{"formula": "amorphous Ga-Zn oxide (Ga:Zn = 2:1)", "case": "O atom (neighbours Ga at 1.83 Å (which has 5 O), Zn at 1.83 Å (4 O), Ga at 1.85 Å (4 O); 2.98 Å from the defect) at an O vacancy holding one H (charge +1; as H on metal; the missing O was bonded to 3 Ga; nearest metals Ga at 1.9 Å, Ga at 2.4 Å, Ga at 2.6 Å, Ga at 3.0 Å and Zn at 3.3 Å)", "xc": "r2SCAN meta-GGA", "remark": "such values missed their lab check; a learned potential made the glass; includes a lasting rearrangement of the glass", "quadrupole coupling C_Q of ¹⁷O [MHz]": 6.46, "field-gradient asymmetry η": 0.07}
{"formula": "wurtzite GaN", "case": "oxygen dopant on a nitrogen site (ON)", "xc": "DD-RSH-CAM", "remark": "this method missed its lab check", "highest stable charge [e]": 1, "lowest stable charge [e]": 0.00}
{"formula": "monoclinic HfO2", "sg": "P21/c", "case": "interstitial B, net spin 0 μB at charge +3 and 1 μB at charge +2, in a metastable form at charge +3", "xc": "r2SCAN + one-dimensional multiphonon theory with HSE06 coupling", "remark": "one charge is never the lowest (negative U); the carrier changes its orbital on the way; from an extrapolated curve; near or past the s-wave limit, so it only shows fast capture; such values missed their lab check badly, and real capture can be far faster", "direct multiphonon capture cross-section at 300 K (electron capture at charge +3) [cm²]": 4.6e-13}
{"formula": "gaseous Mo(NtBu)F⁻", "case": "triplet, anion of: (tert-butylimido)fluoromolybdenum", "xc": "ωB97X-D3(BJ)", "zero-point energy [eV]": 3.479}